When the aqueous cleavage of the Si-O bond of Si(OSiH3)(OH)2-OH (a cluster model of SiO2) by water (3 further explicit waters, in pure water, associative path) is calculated with B3LYP-D4/C-PCM (remark: this method missed its lab check), the Gibbs free energy at 25 °C of the upper point relative to the lower point (points taken from the ωB97M-V barrier) is 89.5 kJ mol⁻¹.
When the etch step (*Ge)2(*GeH)Ge(OH) + H2O(g) + H2O(g) → (*Ge)2Ge(OH)2 + *GeH2 + H2O(g) (H2O breaking the Ge-Ge dimer bond, with a second H2O as the proton's relay) on (100)-oriented germanium (2×1 surface, 1 OH + 1 H on each dimer, all OH on one side of the dimer row) (reactive Ge, pre-reaction bond lengths O 1.80, Ge 2.44, Ge 2.45, Ge 2.51 Å, 2.51 Å bond broken, 1.28 nm² supercell) is calculated with r²SCAN+rVV10, the zero-point energy correction to the co-adsorption energy of the two reactant molecules is 0.19 eV and the zero-point vibrational energy (ZPVE) correction to the reaction energy, with reactants and products at infinite separation is 0.00 eV.
When Li on Ga's site next to a vacancy of O in beta-Ga2O3 (C2/m) (on the Ga site with 4 O neighbours at a mean 1.84 Å and the O site with 3 Ga neighbours at a mean 1.91 Å, net spin 2 μB at charge +2 and 1 μB at charge +1) is calculated with r²SCAN + one-dimensional multiphonon theory with HSE06 coupling (remark: one charge would lose its carrier to a band; the host also self-traps holes; from an extrapolated curve; the repulsion is overstated; such values missed their lab check badly, and real capture can be far faster), the hole-capture cross section of the +1 charge state at room temperature, direct multiphonon process is 6.5e-24 cm².
When the reaction MoO2(acac)2* + O* → MoO2(acac)* + CH3C(O)2CHC(CH3)O* on Mo(111) (acac: acetylacetonate) is calculated with rev-vdW-DF2 (remark: this method puts whole depositions too far uphill), the reaction energy relative to isolated adsorbed species, without coadsorbate interactions is -0.54 eV.
We ran LAK on r²SCAN geometries on an O atom (bonded to 1 In and 2 Ga at 1.88 to 2.21 Å) in In-Ga-Zn oxide (amorphous, 2:1:1 metal atomic ratio) (quenched structure 8, no defects) (remark: such values missed their lab check; a learned potential made the glass) and found that its oxygen-17 quadrupolar coupling C_Q is 5.02 MHz.
We ran rev-vdW-DF2 on the band of the antisymmetric C-H stretch of CH2 bonded to C and N (the lower in wavenumber of 2 such; one mode per cell) at the reacting site before the step (O)2Hf(NEtMe)2* + H2O → (O)2Hf(NEtMe)(OH)* + HNEtMe (earlier: Hf(NEtMe)4 binds at O-H and loses NEtMe as HNEtMe, then the grafted group loses NEtMe as HNEtMe to another O-H) on amorphous SiO₂ surface with 4.1 OH groups per nm² (simulation cell of 1.5 nm²) (remark: such values missed their lab check in r2SCAN+rVV10; one small patch, and a learned potential made the glass) and found that its harmonic frequency is 2858 cm⁻¹.
We ran HSE06 on a Na–Au defect pair (Naᵢ–Au_{Si}) in Si-I (charge -1, spin 1/2, about C1 symmetry, nucleus: Au with 4 Si at 2.33 to 2.50 Å and 1 Na at 2.57 Å, part of the defect, 2.5 Å from the atom with the most spin) (remark: transition-metal guests' couplings missed their lab check; the orbital term is left out, and may be large) and found that its ¹⁹⁷Au hyperfine A-tensor eigenvalue closest to zero is 14.1 MHz, its principal component of the ¹⁹⁷Au HFC tensor with the middle absolute value is -35.5 MHz, its largest-magnitude principal value of the ¹⁹⁷Au hyperfine tensor is -38.6 MHz and its core-polarization contribution to the isotropic ¹⁹⁷Au hyperfine coupling is -9.84 MHz.
When a vacancy–F defect pair (V_{Zn}–F_{O}) in zincite (ZnO) (N↑ − N↓ equivalent to 2 μB at q = +1 and 1 μB at q = 0) is calculated with r2SCAN (remark: one charge would lose its carrier to a band; depends on the cell's size; from an extrapolated curve; such barriers missed their lab check, and real ones can be far lower), the electron capture barrier Eb (classical, CCD, initial charge state q = +1) is 1.36 eV.
When polar Pca2₁ ZrO₂ with cation-site fractions of 3.12% Mg and 6.25% Nb (stress-free, single Zr₂₉Nb₂MgO₆₄ special quasirandom structure, collective polarization reversal through the nonpolar tetragonal intermediate) is calculated with LDA (remark: the same calculation in r2SCAN+rVV10 missed its lab check; real films switch at far lower fields), the theoretical intrinsic coercivity from the steepest slope of the polarization-reversal path, forward is 10.0 MV/cm and the backward intrinsic coercive field (maximum-slope estimate from the switching path) is 10.4 MV/cm.
We ran LAK on r²SCAN geometries on a Ga atom (bonded to 5 O; 3.98 Å from the defect) at an O vacancy (charge 0; the missing O was bonded to 2 Ga and 1 Zn; nearest metals Ga at 1.2 Å, Ga at 1.6 Å, Zn at 2.1 Å, Zn at 2.8 Å and Ga at 3.2 Å) in amorphous oxide of Ga and Zn in the atomic ratio 1:1 (remark: such values missed their lab check; a learned potential made the glass) and found that its gallium-71 quadrupolar coupling C_Q is -16.3 MHz.
We ran PBEsol on the band of the torsion of CH3 bonded to Si (mixed with the motion of the slab's own bonds; the higher in wavenumber of 2 such; one mode per cell) at the reacting site after the step SiMe3Cl → SiMe3* + Cl* on bare α-Al2O3(0001) (1.4 nm² cell) (remark: not checked against measurements; other bonds also changed, which the equation doesn't show; the product may have lower forms; less sure, as it couples to atoms that were held) and found that its IR band intensity per simulation cell (electric field along the surface normal) is 13 km/mol.
We ran r²SCAN+rVV10 on the reaction H2O(g) → OH* + H* (dissociative adsorption; OH goes to the Ga atom and H to the P atom) at the two atoms of one dimer (bare Ga and bare P) on clean GaP(001)-2×4 with heterodimers (simulation cell of area 2.36 nm²) (remark: its k-points omit Γ, so the gap may be too wide) and found that its top of the slab's occupied states referenced to vacuum before the step is -4.89 eV and its lowest unoccupied orbital energy of the unreacted slab on the vacuum scale is -3.41 eV.
When the etch step (*N)SiF3 + Cl(g) → *N• + SiClF3(g) (Cl• breaking the last Si-N back bond, from the Si side; once the site has reacted with 2 HF) on (0001)-oriented β-Si₃N₄ with a mixed surface termination of F (6.0 per nm²) and NH (6.0 per nm²) (cell area 1.50 nm²) is calculated with HSE06-D3(BJ)//r²SCAN+rVV10 with a CCSD(T) cluster correction (remark: this method missed its lab check on barriers; semilocal DFT tends to lower or remove radicals' barriers; without the halogen atom's spin-orbit coupling), the saddle-point energy relative to the separated reactants is 0.63 eV.
We ran HISS on an Os dopant on an Al site in wurtzite AlN (P6₃mc) (N↑ − N↓ equivalent to 1 μB at q = +2 and 0 μB at q = +1) (remark: this method missed its lab check) and found that its transition level ε(2+/1+) measured from the VBM is 1.68 eV and its transition level ε(2+/1+) measured down from the CBM is 4.94 eV.
We ran ωB97M-V/SMD//B3LYP-D4 on HF₂⁻ attack on a SiH₂(GeH₃)-GeH₃ cluster representing SiGe with Si–Ge bond rupture in aqueous medium (no further explicit solvent waters, etchant at 1 M, associative pathway) (remark: this method missed its lab check; with so few waters the barrier may be far off; ωB97M-V's barriers for Ge and SiGe are far above those from measured etch rates) and found that its gas-phase ΔEel part of the activation Gibbs energy at 25 °C is -91.9 kJ mol⁻¹, its implicit solvation term in ΔG‡ (25 °C) is 117.9 kJ mol⁻¹, its ZPE contribution to ΔG‡ at 25 °C is 2.0 kJ mol⁻¹, its thermal contribution to the activation enthalpy (excluding zero-point energy) at 25 °C is 4.0 kJ mol⁻¹ and its −TΔS contribution to ΔG‡ at 25 °C is 30.2 kJ mol⁻¹.
When an O atom (bonded to 1 In, 1 Ga and 2 Zn; to 1 In, 1 Ga and 1 Zn without the defect; 3.07 Å from the defect) at interstitial H (charge -1; as a hydroxyl; nearest metals Zn at 2.4 Å, In at 2.6 Å, In at 2.7 Å, In at 3.0 Å and In at 3.3 Å) in In-Ga-Zn oxide (amorphous, 4:1:1 metal atomic ratio) is calculated with LAK on r²SCAN geometries (remark: such values missed their lab check; a learned potential made the glass; metals trap two of the electrons, and in HSE06 such forms are almost never as stable as charge +1; includes a lasting rearrangement of the glass), the oxygen-17 quadrupolar coupling C_Q is -2.69 MHz.
We ran r2SCAN on a Ga atom (bonded to 4 O; to 5 O without the defect; 2.43 Å from the defect) at an O vacancy (charge +2; the missing O was bonded to 2 Ga and 2 Zn; nearest metals Ga at 2.1 Å, Zn at 2.2 Å, Ga at 2.4 Å, Ga at 3.5 Å and Zn at 3.5 Å) in amorphous oxide of Ga and Zn in the atomic ratio 2:1 (remark: such values missed their lab check; a learned potential made the glass; includes a lasting rearrangement of the glass) and found that its gallium-71 quadrupolar coupling C_Q is 26.1 MHz and its η (EFG) is 0.36.
When a vacancy–N defect pair (V_{In}–N_{P}) in zinc blende InP (F4̄3m) (charge -2, spin 1/2, about Cs symmetry, nucleus: P with 4 In at 2.56 to 2.58 Å, 4.06 Å from the atom with the most spin, mean of 2 alike) is calculated with PBEsol on HSE06 geometries, the Voronoi spin population of the atom is 0.045 electrons.
We ran rev-vdW-DF2 on the CH₃C(O)CHC(CH₂)O elimination step Ir(CH₃C(O)CHC(CH₂)O)(acac)2* ⟶ Ir(acac)2* + CH₃C(O)CHC(CH₂)O* on an Ir(100) slab (acac: acetylacetonate) (remark: this method missed its lab check; the barrier may be too low, as DFT didn't follow the whole path) and found that its activation energy from the adsorbed reactant is 0.77 eV.
When Mn_Si at the coincidence interface of B20 CoSi(001) with O-terminated α-quartz SiO₂(0001) (lowest-energy site, one solute atom per 1.54 nm², 8:7 surface unit cell match, twist angle 0°, SiO₂ strain 2.9% and 1.8%) is calculated with r2SCAN (remark: an idealized interface, with no sites tried inside the SiO2; the partner has distorted; r2SCAN probably overstates its magnetism; the host has moments that may be an artifact; the interface was relaxed in a higher electronic state), the closest Mn-O separation at the solute atom is 2.05 Å, the closest Mn-Co separation at the solute atom is 2.31 Å, the closest Mn-Si separation at the solute atom is 2.61 Å, the QTAIM charge of the Mn solute is 1.07 e, the local magnetic moment of the Mn solute from Hirshfeld analysis is 3.92 μB and the Voronoi volume of the Mn solute is 15.1 Å³.
We ran HSE06 on a Cr dopant on a Zn site in zinc blende ZnS and found that its shortest Cr–S bond length, q = +1 is 2.30 Å, its displacement of Cr from the lattice site in charge state +1 is 0.09 Å, its shortest Cr–S bond length, q = -1 is 2.42 Å and its displacement of Cr from the lattice site in charge state -1 is 0.01 Å.
When an O atom (bonded to 3 Ga at 1.88 to 1.96 Å) in amorphous oxide of In and Ga in the atomic ratio 1:5 (quenched structure 6, no defects) is calculated with LAK on r²SCAN geometries (remark: such values missed their lab check; a learned potential made the glass), the oxygen-17 quadrupolar coupling C_Q is 5.28 MHz.
When the GeF₃-NH₂ + HCl reaction in water (Ge–N cleavage, cluster model of an oxidized Ge nitride surface) (extra explicit H2O: 3, etchant: 1 mol/L, preassociated, mechanism: associative) is calculated with r²SCAN-D4/SMD//B3LYP-D4 (remark: this method missed its lab check; no saddle was found, so a constrained structure stands in for it), the first transition-state free energy referenced to the reactants at infinite separation (germanium–chlorine bond formation, 25 °C) is 29.7 kJ mol⁻¹.
We ran LAK on r²SCAN geometries on an In atom (bonded to 6 O; 3.40 Å from the defect) at an O vacancy with one H 3.5 Å away (charge -1; as H on metal; the missing O was bonded to 1 Ga and 3 Zn; the metals nearest to the vacant site are Zn at 1.5 Å, Ga at 1.7 Å, Zn at 2.0 Å, In at 3.3 Å and Ga at 3.5 Å) in In-Ga-Zn oxide (amorphous, 3:2:1 metal atomic ratio) (remark: such values missed their lab check, which had only other elements; a learned potential made the glass; metals trap two of the electrons, and in HSE06 such forms are almost never as stable as charge +1) and found that its QCC C_Q for In-115 is 240 MHz.